Calculated properties

Formula; Symmetry; Case; Method; Remark; Result
amorphous In-Ga oxide (In:Ga = 1:5); -; "Ga atom (bonded to 4 O; 2.63 Å from the defect) at interstitial H (charge +1; as a hydroxyl; nearest metals Ga at 2.4 Å, Ga at 2.6 Å, Ga at 2.7 Å, In at 2.8 Å and In at 2.9 Å)"; DFT (r2SCAN); "not checked against measurements; a learned potential made the glass; without the cell's charged background, about 0.2 eV higher per unit of positive charge; with the core hole its sign may differ"; "initial-state ΔBE(Ga 1s) vs. the Ga mean in the defect-free film 0.20 eV; defect-induced initial-state shift in the Ga 1s binding energy of the same atom -0.02 eV"
otherwise H-covered Si(110); -; band of the antisymmetric C-H stretch of CH3 bonded to Si (2 modes per cell) at the reacting site after the step SiH3CH3(g) → SiH3* + CH3* (at two bonded surface atoms (bare Si and bare Si)), 1.3 nm² cell; DFT (PBEsol); the product may have lower forms; bond length averaged over the stretching bonds 1.103 Å
zinc-blende SiC (3C, F-43m) with 3.12% Mn substitution on the C sublattice (1.5×10²¹ dopants/cm³); -; supercell with periodic neutral dopants, lattice constants from r2SCAN for the undoped host, m site, no spin-orbit; HSE06 on r²SCAN geometries; "not checked against measurements; another form is close in energy, and other methods may prefer it"; "manganese character of the conduction band edge 17 %; Ec(minority spin) − Ec(majority spin) 0.015 eV"
HfO2; Pca21; Mg on Hf's site, net spin 1 μB at charge -1 and 0 μB at charge -2; DFT (r2SCAN); "one charge is never the lowest (negative U); such energies were too low in their lab check"; "vertical transition energy for radiative electron capture, initial charge state -1 3.32 eV; vertical hole photoionization energy of the defect in charge state -1 1.62 eV"
CuAl2; I4/mcm; randomly placed Ti atoms on Al sites, 6.2 per 100 lattice sites, or 9% of the Al sites; DFT (PBEsol); -; "closest Ti···Ti contact 2.57 Å; closest Ti···Cu contact 2.58 Å; closest Ti···Al contact 2.63 Å; closest Cu···Cu contact 2.35 Å; closest Cu···Al contact 2.42 Å; closest Al···Al contact 2.61 Å"
MnP-type NiSi (011) twin boundary with Co in place of Ni; -; solute coverage 1.51 atoms/nm²; PBEsol + Landauer transport; "the same calculation in r2SCAN missed its lab check on pure metals' clean boundaries; the solute hardly binds there; the solute's site lies off the boundary plane; may not be converged"; "increase in resistance-area product over the clean boundary 0.34 fΩ m²; area-normalized resistance 2.12 fΩ m²; R̄ 54.7 %; area-normalized Landauer conductance 0.2582 ×10¹⁵ S/m²"
adsorbed SiH3SiHSiH3 on the Si-terminated (111) surface of C54-phase TiSi2 at a C6H6 precoverage of 1.7 nm⁻²; -; simulation cell of 1.82 nm² in the surface plane; rev-vdW-DF2; an adsorbate has partly split; "total net Bader charge summed over the adsorbate atoms -0.51 e; ΔWF on adsorption 0.12 eV; highest-frequency harmonic mode of the adsorbate 2135 1/cm"
adsorbate-free Mo(110); -; band of the antisymmetric C-H stretch of CH3 bonded to Pt (2 modes per cell) at the reacting site after the step Pt(MeCp)Me3 → Pt(MeCp)Me2* + Me*, lateral cell size 1.1 nm²; rev-vdW-DF2; "other bonds also changed, which the equation doesn't show; the product may have lower forms"; bond length averaged over the stretching bonds 1.102 Å
solid Fe(C14H14O) (C14H14O has SMILES CC(CC([O-])=C1C=CC=C1)c1cc[cH-]c1); -; molecular crystal, space group P212121, 4 formula units per primitive cell; r²SCAN-D4//rev-vdW-DF2; the same calculation in rev-vdW-DF2 missed its lab check on differences between like compounds; "energy of sublimation in the static-lattice approximation 106.3 kJ mol⁻¹; enthalpy of sublimation at 298 K 100.4 kJ mol⁻¹; D4 term of the sublimation energy excluding zero-point and thermal effects 60.0 kJ mol⁻¹"
adsorbate-free Ag(111); -; adsorbed product of the step ZnEt2 → ZnEt* + Et*, adsorption density 0.87 nm⁻²; r²SCAN on r²SCAN+rVV10 geometries; the product may have lower forms; WF after adsorption 4.34 eV
monoclinic zirconium oxide; #14; Y_Zr-Ta_Zr pair, charge -1, spin 1/2, about C1 symmetry, nucleus: O with 1 Ta at 2.03 Å and 2 Zr at 2.09 to 2.15 Å, 2.03 Å from the atom with the most spin; hybrid DFT (HSE06); -; "principal component of A(¹⁷O) with the smallest absolute value -1.32 MHz; ¹⁷O HFC principal value Aii (second largest in magnitude) 6.00 MHz; ¹⁷O principal hyperfine coupling constant (largest in magnitude) 8.06 MHz; A_iso^core(¹⁷O) 0.19 MHz"
CH2CH* → C2H2* + H* on the Al-terminated Ni2Al3(10-11) surface; -; -; rev-vdW-DF2; not checked against measurements; energy of reaction with all species adsorbed separately -0.34 eV
amorphous In-Zn-O with In:Zn = 1:3; -; O atom (bonded to 4 Zn at 1.92 to 2.02 Å), non-defective cell, melt-quench realization 6; DFT (r2SCAN); "such values missed their lab check; a learned potential made the glass; the sign means little, as η is near 1"; "¹⁷O C_Q -2.72 MHz; quadrupole asymmetry parameter η 0.91"
Rh deposition on a Rh(211) substrate by thermal ALD with sequential exposures to Rh(C5H5)(1,3-C4H6) and O2; -; doses: 10 Pa for 2 s then 100 Pa for 10 s, with 5 s purges; a mean-field microkinetic model on rev-vdW-DF2 (worse than guessing on published processes); "this model missed its lab check; every site acts as a step edge in the model; the precursor already loosens a ligand as it lands; the model has no sink for the precursor's carbon, so any that stays limits growth; crowding rests on a rough rule; saturation is unsure, as dense layers rebuild the surface; the precursor may go on decomposing, so the real window may end far lower; the film may be impure"; minimum temperature of the ALD window, scanned from 50 to 400 °C 275 °C
gallium(III) phosphide (GaP); -; V_Ga-O_P pair, charge 0, spin 1, about C3v symmetry, nucleus: P with 4 Ga at 2.36 to 2.39 Å, 3.93 Å from the atom with the most spin, mean of 6 alike; PBEsol on HSE06 geometries; "the isotropic part lacks core polarization; in a test radical the isotropic part was over 25% off the all-electron value"; "³¹P Fermi contact hyperfine constant 12.7 MHz; b(³¹P) (A∥ = a + 2b) 8.13 MHz"
hydroxylated hexagonal La2O3(0001), with 10.0 OH per nm²; -; adsorbed product of the step O-Zr(C5H5)(NMe2)2* + H2O → O-Zr(C5H5)(NMe2)(OH)* + HNMe2 (earlier: ZrCp(NMe2)3 binds at O-H and loses NMe2 as HNMe2), coverage 0.83 per nm²; r²SCAN on r²SCAN+rVV10 geometries; "one of several forms of this termination; the surface is metastable, as it has a lower form; the product may have lower forms"; vacuum-level shift upon adsorption (vs. the adsorbate-free surface) 0.77 eV
amorphous GeO2; -; reaction Ge-O + CH3OH → Ge-OCH3 + H-O of one molecule with one Ge-O bond, at one 1.77 Å bond picked for a low transition state, with the attacked Ge bonded to 4 O, and the leaving O to 2 Ge at an angle of 124° to the bond, in the product; r²SCAN+rVV10; a learned potential made the glass; "internuclear distance r between the attacked germanium and the leaving oxygen 3.27 Å; Ge–O_mol distance at the attacked Ge 1.77 Å; d(O_molecule–H_transferred) 1.68 Å; O(leaving)–H(transferred) distance 0.99 Å"
atomic Cl adsorbate on Si-terminated PtSi(011), indexed with b < a < c, with a preadsorbed Si density of 10.1 per nm²; -; simulation cell of 1.58 nm² in the surface plane; rev-vdW-DF2; -; "total net Bader charge summed over the adsorbate atoms -0.74 e; ΔWF on adsorption 0.23 eV; highest-frequency harmonic mode of the adsorbate 314 1/cm"
β-Si3N4(0001) with 6.0 Si-H and 6.0 NH per nm²; -; etch step (*N)2(*NH)SiH + H2O(g) → (*N)2(*NH)Si(OH) + H2(g) (H2O replacing H), 1.50 nm² cell; transition-state theory on HSE06-D3(BJ)//r²SCAN+rVV10; r2SCAN+rVV10 missed its lab check on barriers; "log10 of the elementary-step rate per free surface site in s⁻¹ from the gas at p = 1 Torr and T = 25 °C -20.9; log10 of the elementary-step rate per free surface site in s⁻¹ from the gas at p = 1 Torr and T = 250 °C -11.4; log10 of the elementary-step rate per free surface site in s⁻¹ from the gas at p = 1 Torr and T = 600 °C -6.2; base-10 logarithm of the first-order rate constant in s⁻¹ for reaction of the adsorbed reactant at 25 °C -16.3; base-10 logarithm of the first-order rate constant in s⁻¹ for reaction of the adsorbed reactant at 250 °C -4.5; base-10 logarithm of the first-order rate constant in s⁻¹ for reaction of the adsorbed reactant at 600 °C 1.7"
diamond-cubic Ge; Fd-3m; As on Ge's site next to S on Ge's site, at the measured lattice, charge +1, atom: S with 3 Ge at 2.37 to 2.38 Å, part of the defect; HSE06 ΔSCF on r²SCAN geometries; "such values missed their lab check, which had only other elements; one k-point can split like atoms by about 0.3 eV"; S 2p BE shift referenced to the sulfur-on-germanium defect with charge 0 0.19 eV
H-passivated Si0.5Ge0.5(100)-2×1 surface with one H atom per dimer atom; -; "band of the rock of CH3 bonded to Si (mixed with the antisymmetric Si-C stretch of CH3 bonded to Si; the 2nd highest in wavenumber of 3 such; 2 modes per cell) at the reacting site after the step Si-H* + SiMe3(NMe2) → Si-SiMe3* + HNMe2, lateral cell size 1.2 nm²"; DFT (PBEsol); "not checked against measurements; one random arrangement of the alloy; the product may have lower forms"; integrated IR absorption intensity per cell, polarised along the surface normal 0.6 km/mol
titanium silicocarbide (Ti3SiC2); #194; Zn_i; optB86b-vdW on r²SCAN geometries; not checked against measurements; E_sol(Zn) vs. bulk Zn 1.41 eV
Zn-decorated Σ3(112)/[1-10] STGB in fcc-Ir; -; solute coverage 1.38 atoms/nm²; RPBE; the same calculation in r2SCAN missed its lab check; energy change on moving the solute from its most stable bulk Ir site to the most stable segregation site (negative if bound) -0.14 eV
MgF2 (110) surface; -; reaction Mg(acnac)* + F* → Mg vacancy + MgF(acnac)(g) (acnac = 4-iminopent-2-en-2-olate) at a top Mg atom (originally bonded to 5 F), lateral cell area of 1.58 nm²; r²SCAN+rVV10; not checked against measurements; E_des of the etch product 5.69 eV